Calculated properties

DFT (r2SCAN) predicts that an O vacancy near the interface of HfO2 on Si(001) (2.6 Å into the amorphous HfO2 from interface 2, the lower (001) face of Si against HfO2, at a site bonded to 3 Hf, Fermi level at the VBM of Si, against O2 molecules) (remark: one site in one model; not checked against measurements) has a defect formation energy in charge state +1 of 5.09 eV and a defect formation energy in charge state 0 of 6.42 eV.
r2SCAN+rVV10//rev-vdW-DF2 gives cyclo[C(CH)CHCHCHCHCH](ads) on Mo(110) (remark: the same calculation in rev-vdW-DF2 missed its lab check) a ΔE_f [CH4(g)/H2(g) reference] of 5.54 eV.
HSE06 (relaxed in HSE06) gives Cl on O's site in amorphous InGaZnO4 (cooled at 3 K/ps) (at an O site originally bonded to Zn at 1.99 Å, In at 2.03 Å, In at 2.05 Å, Fermi level at the conduction band minimum, against ½Cl2 and ½O2) (remark: a learned potential made the glass; not checked against measurements; one site in one model) a formation energy in charge state +1 of 1.33 eV.
optB88-vdW//rev-vdW-DF2 predicts that CH2C adsorbed on Al-terminated γ-TiAl(110) (remark: the same calculation in rev-vdW-DF2 missed its lab check) has a ΔE_f [CH4(g)/H2(g) reference] of 1.98 eV.
r2SCAN+rVV10//rev-vdW-DF2 gives CH3NHCH2CH2* on Ni(111) (remark: the same calculation in rev-vdW-DF2 missed its lab check) a formation energy taking CH4(g), NH3(g) and H2(g) as reference states of 2.02 eV.
rev-vdW-DF2 predicts that OH adsorbed on Ir(111) precovered with 5.8 O per nm² (1.03 nm² cell) (remark: this method missed its lab check on clean surfaces) has a ΔE_f [H2O(g)/H2(g) reference] of 0.18 eV and a weakening of adsorption relative to the clean surface (positive if weaker) of -0.02 eV.
HISS gives N on O's site in amorphous In-Ga-Zn oxide (In:Ga:Zn = 4:2:3) (at an O site originally bonded to Ga at 1.85 Å, Zn at 1.87 Å, In at 2.14 Å, Fermi level at the conduction band minimum, against ½N2 and ½O2) (remark: a learned potential made the glass; not checked against measurements, and a related check on crystals missed; one site in one model) a formation energy in charge state +1 of 6.00 eV and a formation energy in charge state -1 of 3.96 eV.
DFT (r2SCAN) predicts that interstitial F in amorphous In-Ga-Zn oxide (In:Ga:Zn = 2:1:3) (at a site where it rests at charge -1 as a fluoride ion, with F bonded to Zn at 2.13 Å, In at 2.36 Å, In at 2.45 Å, Fermi level at the conduction band minimum, against ½F2) (remark: a learned potential made the glass; not checked against measurements; one site in one model) has a formation energy in charge state -1 of -2.69 eV.
r2SCAN+rVV10//rev-vdW-DF2 predicts that CH2N adsorbed on Si-terminated ZrSi2(021) (axes c < a < b) (remark: the same calculation in rev-vdW-DF2 missed its lab check) has a formation energy taking CH4(g), NH3(g) and H2(g) as reference states of 0.90 eV.
DFT (r2SCAN) gives N on O's site in amorphous In-Zn oxide (In:Zn = 5:1) (at an O site originally bonded to Zn at 1.90 Å, In at 2.09 Å, In at 2.22 Å, Fermi level at the conduction band minimum, against ½N2 and ½O2) (remark: a learned potential made the glass; not checked against measurements, and a related check on crystals missed; one site in one model; in a larger cell the conduction band may take its electrons) a formation energy in charge state +1 of 4.16 eV.
DFT (r2SCAN) predicts that one absorbed water molecule (undissociated or split into a hydroxyl pair) in an amorphous oxide with cation ratio In:Ga:Zn = 3:1:1 (at a site beside a void where it rests at charge 0 as two hydroxyls, with O bonded to In at 2.18 Å, In at 2.25 Å, In at 2.27 Å, and O bonded to In at 2.20 Å, In at 2.21 Å, Fermi level at the conduction band minimum, against water vapour) (remark: a learned potential made the glass; not checked against measurements, and a related check on crystals missed; without dispersion; one site in one model) has a formation energy in charge state 0 of -1.56 eV.
optB88-vdW//rev-vdW-DF2 gives CH2NC adsorbed on Ni/Si-terminated NiSi(111) (remark: the same calculation in rev-vdW-DF2 missed its lab check) a formation energy taking CH4(g), NH3(g) and H2(g) as reference states of 2.64 eV.